DFT results

Within r²SCAN, rhombohedral WAs6O12 (space group R-3) is found to have a formation energy per atom of -1.43 eV/atom.